DFT results

| formula | case | method | remark | result |
|---|---|---|---|---|
| defect of charge +2 consisting of holes self-trapped as a peroxide in an amorphous oxide of indium, gallium and zinc in the atomic ratio 1:3:2 | within a few Å of an O site at EV, initially d(O–Zn) = 1.89, 1.98 Å and d(O–In) = 2.04 Å, EF = EC, vs. defect-free film | HSE06 hybrid DFT | a learned potential made the glass; not checked against measurements, and a related check on crystals missed; one site in one model | formation energy in charge state +2 3.66 eV |
| O interstitial in amorphous InGaZnO4 | at a site where it rests at charge 0 as a peroxide ion, with O bonded to Ga at 2.04 Å, Zn at 2.16 Å, In at 2.27 Å, and O bonded to Ga at 2.06 Å, Ga at 2.15 Å, In at 2.42 Å, Fermi level at the conduction band minimum, against ½O2 | HSE06 (relaxed in HSE06) | a learned potential made the glass; not checked against measurements, and a related check on crystals missed; one site in one model | formation energy in charge state 0 0.80 eV; formation energy in charge state -1 0.25 eV; formation energy in charge state -2 -0.84 eV |
| Ti(HCl)(NH2)CpCl2 adsorbed on N/Ti-terminated TiN(100) | - | optB88-vdW//rev-vdW-DF2 | the same calculation in rev-vdW-DF2 missed its lab check; some starts fell apart, so it may be short-lived | energy of formation from Ti(s), CH4(g), HCl(g), NH3(g) and H2(g) -1.03 eV |
| F_i in a-In-Ga-Zn-O (In:Ga:Zn = 3:2:1) | fluoride site at q = -1, bond lengths F–In 2.05 Å and F–Zn 2.12 Å, EF at the CBM, referenced to ½F2 | r2SCAN meta-GGA | a learned potential made the glass; not checked against measurements; one site in one model | formation energy in charge state -1 -2.67 eV |
| single O2 molecule in an interstitial position in amorphous 1:2 In-Zn oxide | at a site beside a void where it rests at charge 0 as a triplet O2 molecule, with O bonded to In at 2.38 Å, and O bonded to In at 2.57 Å, Fermi level at the conduction band minimum, against O2 gas | HSE06 (relaxed in HSE06) | a learned potential made the glass; not checked against measurements, and a related check on crystals missed; without dispersion; one site in one model | formation energy in charge state 0 1.43 eV; formation energy in charge state -1 0.48 eV; formation energy in charge state -2 0.48 eV |
| CNH2/Ru(10-15) adsorption system | - | RPBE//rev-vdW-DF2 | the same calculation in rev-vdW-DF2 missed its lab check | ΔEf (vs. CH4(g), NH3(g), H2(g)) 1.29 eV |
| NH2(ads) on Rh(111) with an initial EtCp coverage of 1.9 per nm² | supercell area of 1.57 nm² | optB88-vdW//rev-vdW-DF2 | the same calculation in rev-vdW-DF2 missed its lab check on clean surfaces | ΔE_form (ref. NH3(g) and H2(g)) -0.26 eV |
| NH/Ir(111) adsorption system | - | optB88-vdW//rev-vdW-DF2 | the same calculation in rev-vdW-DF2 missed its lab check | ΔE_form (ref. NH3(g) and H2(g)) -0.19 eV |
| interstitial O in amorphous Ga-Zn oxide (Ga:Zn = 2:1) | at a site where it rests at charge 0 as a peroxide ion, with O bonded to Ga at 1.86 Å, Ga at 1.92 Å, and O bonded to Ga at 2.04 Å, Zn at 2.11 Å, Fermi level at the conduction band minimum, against ½O2 | HSE06 hybrid DFT | a learned potential made the glass; not checked against measurements, and a related check on crystals missed; a single hole may be bound too weakly; one site in one model; a lower form of another sort isn't counted | formation energy in charge state -1 -0.32 eV |
| CH3NC adsorbed on Mo(110) | - | rev-vdW-DF2 | this method missed its lab check | ΔEf (vs. CH4(g), NH3(g), H2(g)) 1.13 eV |
| CHCHCHC adsorbed on Si-terminated hexagonal MoSi2(10-11) | - | rev-vdW-DF2 | this method missed its lab check | ΔE_form (ref. CH4(g) and H2(g)) 4.30 eV |
| ScCl/Al3Sc(111) with mixed Al/Sc termination | - | r2SCAN+rVV10//rev-vdW-DF2 | the same calculation in rev-vdW-DF2 missed its lab check | formation energy with Sc(s), HCl(g) and H2(g) as reference states -2.48 eV |
| adsorbed OSiO on Si-terminated Mo3Si(110) | - | rev-vdW-DF2 | this method missed its lab check | ΔEf (vs. H2O(g), SiH4(g), H2(g)) -2.56 eV |
| adsorbed Si(CH3)(N(C(CH3)(NCH3))(CH3)) on the Ni(111) surface | - | optB88-vdW//rev-vdW-DF2 | the same calculation in rev-vdW-DF2 missed its lab check | formation energy w.r.t. CH4(g) + NH3(g) + SiH4(g) + H2(g) 2.03 eV |
| Cl dopant at the O site of amorphous In-Zn-O with cation ratio In:Zn = 1:1 | O site originally coordinated by Zn (1.93 Å) and three In (2.11, 2.13, 2.62 Å), EF at the CBM, referenced to ½Cl2 and ½O2 | HSE06 (relaxed in HSE06) | a learned potential made the glass; not checked against measurements; one site in one model; in a larger cell the conduction band may take its electrons; includes a lasting rearrangement of the glass | formation energy in charge state -1 2.82 eV |
| O_i in a-In-Ga-Zn-O (In:Ga:Zn = 4:2:3) | at a site where it rests at charge 0 as a peroxide ion, with O bonded to Ga at 1.96 Å, In at 2.19 Å, and O bonded to In at 2.09 Å, Zn at 2.19 Å, In at 2.64 Å, Fermi level at the conduction band minimum, against ½O2 | r2SCAN meta-GGA | a learned potential made the glass; not checked against measurements, and a related check on crystals missed; a single hole may be bound too weakly; one site in one model; includes a lasting rearrangement of the glass | formation energy in charge state -1 -0.11 eV |